Calculations on the Fᵢ-Mn_Ga complex in wurtzite GaN (charge 0, spin 3/2, about Cs symmetry, nucleus: Ga with 4 N at 1.95 to 2.05 Å and 1 F at 2.04 Å, 3.15 Å from the atom with the most spin, mean of 2 alike) with r²SCAN on HSE06 geometries (remark: the isotropic part lacks core polarization; in a test radical the isotropic part was over 25% off the all-electron value) yield a ⁶⁹Ga isotropic hyperfine coupling of 14.9 MHz and an anisotropic part (A∥ − a_iso)/2 of the ⁶⁹Ga hyperfine interaction of 1.54 MHz.